DFT results

DFT-HSE06 gives Co1 Ni4 (I4/m, #87) a net moment of 1.06 μB per atom.
DFT-r2SCAN predicts that the (110) surface of BaSr (Fd-3m) (10.1 Å film) has a mean distance to the nearest neighbour of 4.156 Å, a distance between the film's outermost nuclei of 6.950 Å and a shortest distance between two atoms of 4.110 Å.
DFT (LDA) gives the (0 0 1) surface plane of CoPSe (cobalt phosphoselenide) (P2₁3, #198) (8.3 Å thin film) an electron affinity of 5.02 eV.
DFT-HSE06 predicts that MgCd2SSe2 (Imm2) has a volume of 26.8 Å³ per atom.
DFT-r2SCAN predicts that an Ir1 Ni1(0 0 1) slab (I4₁/amd, #141) (5.6 Å thin film) has a density of states within about 0.2 eV of the Fermi level of 1.625 states/eV per atom.
DFT-HSE06 predicts that S1 Si1 Sn2 Te3 (Cm, #8) has a mean distance from Te to its nearest neighbour of 2.506 Å.
GW (G0W0 from r2SCAN) predicts that a neutral Se-on-S antisite in Ga2SSe2 (Imm2) (45-atom cell) has a theoretical widest gap near the Fermi level of 2.476 eV and a theoretical gap between filled and empty levels of 2.476 eV.
DFT-HSE06 gives a Cu2 Mg4 Y1(101̄1) slab (R3̄m, #166) (12.2 Å thin film) (remark: doubtful) a density of states within about 0.2 eV of the Fermi level of 0.336 states/eV per atom.